Simulation summary

HSE gives monoclinic Ag2B2Te3S (space group C2) a total magnetic moment per atom of 0.0 μB per atom.
r²SCAN gives monoclinic LiInAs2O7 (space group C2) a total magnetic moment per atom of 0.0 μB per atom.
r2SCAN+rVV10 predicts that orthorhombic Hg2ZnS3 (space group Cmc21) has a total magnetic moment per atom of 0.0 μB per atom.
HSE predicts that TaVO4 (space group I41md) has a total magnetic moment per atom of 0.3 μB per atom.
r²SCAN gives monoclinic Ba6Au3In (space group P21/m) a total magnetic moment per atom of 0.0 μB per atom.
r²SCAN predicts that RhPdSn (space group Pnma) has a total magnetic moment per atom of 0.0 μB per atom.
r²SCAN gives W (space group Im-3m) a total magnetic moment per atom of 0.0 μB per atom.
r²SCAN predicts that hexagonal Ca2NI (space group P63/mmc) has a total magnetic moment per atom of 0.0 μB per atom.